Computed values

- GaAlAs2 (space group P3m1, #156), substitutional Si on the Al site (SiAl), -0.8% (0001) epitaxial strain, dopant fraction 1/9: optB86b-vdW theoretical widest gap in the density of states around E_F 0.743 eV, theoretical E_LUMO − E_HOMO 0.000 eV